Task: estimate the DFT (PBEsol) result for a (001) slab of BaCuSe$_{2}$ (space group P4/nmm) (9.4 Å film).
Answer: surface energy 0.3 J/m²

Q: What does DFT (PBEsol) give for a (100) slab of Fe$_{2}$TlS$_{2}$ (space group I4/mmm) (5.4 Å film) (remark: doubtful)?
A: The surface energy is 1.1 J/m².

Q: What does PET-MAD-S 1.6 (machine-learned potential) give for a (010) slab of SnGeSeTe (space group R3m) (10.4 Å film)?
A: The surface energy is 0.4 J/m².

Q: What does HSE06 hybrid DFT give for a (100) slab of Sc$_{2}$Cu$_{2}$Sn (space group P4/mbm) (10.6 Å film) (remark: doubtful: it includes the strain energy of another functional's geometry)?
A: The surface energy is 1.5 J/m².

Task: estimate the PET-OMAD-S (machine-learned potential) result for a (010) slab of Au$_{4}$Cu$_{5}$Zn (space group C2/m) (3.9 Å film).
Answer: surface energy 1.4 J/m²

Task: estimate the r2SCAN meta-GGA result for a (110) slab of Ta$_{5}$Rh$_{4}$Pt (space group P4/mmm) (6.0 Å film).
Answer: surface energy 2.8 J/m²

Q: What does PET-OMat-S (machine-learned potential) give for a (11$\bar{2}$0) slab of Mg$_{2}$Cd$_{3}$S$_{4}$Te (space group R3m) (6.3 Å film)?
A: The surface energy is 0.4 J/m².

Q: What does DFT (PBEsol) give for a (100) slab of ordered Sb$_{2}$Se$_{0.5}$Te$_{2.5}$ (space group Imm2) (8.7 Å film)?
A: The surface energy is 0.2 J/m².

Task: estimate the r2SCAN meta-GGA result for the (11-20) surface of MgGeSb2 (space group P3m1) (8.9 Å film).
Answer: surface energy 0.3 J/m²

Q: What does HSE06 hybrid DFT give for a (110) slab of Mg$_{2}$RhAu (space group P4/mmm) (11.4 Å film) (remark: doubtful: it includes the strain energy of another functional's geometry)?
A: The surface energy is 1.3 J/m².

Q: What does LDA (VWN) give for a (110) slab of MnCoPtAl (space group F$\bar{4}$3m) (8.4 Å film) (remark: doubtful: it includes the strain energy of another functional's geometry)?
A: The surface energy is 2.3 J/m².

Q: What does HSE06 hybrid DFT give for the (100) surface of PdNiAu6 (space group I4/mmm) (6.0 Å film) (remark: doubtful: it includes the strain energy of another functional's geometry)?
A: The surface energy is 0.8 J/m².